Calculated properties

C5Ge2Si7 [No. 44]
functional: GFN1-xTB (tight binding)
electronic DOS in a window of about ±0.4 eV centered on the Fermi energy: 0.134 states/eV per atom

Al2NbO9Sr3 [No. 164], neutral Sr-on-Al antisite defect (Sr_Al), 45-site supercell
functional: r2SCAN+SOC
remark: doubtful: this method may have relaxed the cell to another structure than the given one
electronic DOS in a window of about ±0.4 eV centered on the Fermi energy: 0.184 states/eV per atom

Cu2Ga9Sc3 [No. 12], substitutional Hf impurity at the Sc site (Hf_Sc) (next to 2 Cu and 10 Ga), 1-in-6 replacement
functional: vdW-DF2
electronic DOS in a window of about ±0.4 eV centered on the Fermi energy: 0.347 states/eV per atom

NpB6 [P4/mmm]
functional: DFT-PBEsol
cell parameter a: 4.054 Å
c lattice constant: 4.055 Å

full-Heusler GaRu2V, neutral vanadium-on-Ga antisite defect, 32-site supercell
functional: DFT-HSE06
electronic DOS in a window of about ±0.4 eV centered on the Fermi energy: 0.532 states/eV per atom

Hf2ZrCr2N5 [R-3m], neutral Hf-on-Cr antisite, 40-atom cell
functional: DFT-r2SCAN
electronic DOS in a window of about ±0.4 eV centered on the Fermi energy: 0.292 states/eV per atom
spin polarisation near the Fermi level: 3.49 %
total spin moment m_s of the cell: 18.6 μ_B
highest spin magnetic moment among all atomic sites: 2.580 μ_B

InGa2AlN2P2 [Pm]
functional: DFT-PBEsol
average volume per atom: 16.6 Å³ per atom

AsBeHSr [No. 156], neutral As vacancy (V_As), 36-site supercell
functional: TASK
total spin moment m_s of the cell: 1 μ_B
highest spin magnetic moment among all atomic sites: 0.035 μ_B

EuBrI [Pnma], neutral I vacancy, 24-atom cell, from the pure elements
functional: DFT-PBEsol
ΔE_f: 3.50 eV

TiAg2Cu3Al4 [Cm], neutral B interstitial, 30-atom cell, from the pure elements
functional: DFT-HSE06
remark: doubtful: it includes the strain energy of another functional's geometry
ΔE_f: 1.13 eV

(11-20) AsF6In surface [No. 148], 15.2 Å slab
functional: DFT (LDA)
VBM depth below vacuum: 8.11 eV

KAgReBr5Cl [P1]
functional: DFT-r2SCAN
highest spin magnetic moment among all atomic sites: 2.479 μ_B
mixing enthalpy with respect to P312 KAgReCl6 and P312 KAgReBr6: -1.370 meV/atom

chalcopyrite AlCuTe2, substitutional Ge impurity at the Te site (Ge_Te), 6.25% Ge substitution
functional: DFT-r2SCAN
cell parameter a: 6.007 Å
c lattice constant: 12.00 Å
mean dopant–neighbour distance over the 4 closest atoms: 2.443 Å
ΔV_atom/V_atom: -1.201 %

AgAsKRb [No. 11]
functional: DFT-PBEsol
remark: doubtful
m_h* (harmonic average over directions): 2.596 m_e

TeZn [No. 166], sheet, thickness 1 layer
functional: HSE06+D3
E_vac − E_CBM: 3.72 eV
experiment: TeZn (zincblende, F-43m): electron affinity 3.53 eV (300 K)

Pd5BiSe [P4/mmm], neutral Bi vacancy, 28-atom cell
functional: DFT-r2SCAN
average outward breathing displacement of the defect's nearest neighbours: -0.073 Å
maximum host-atom displacement: 0.080 Å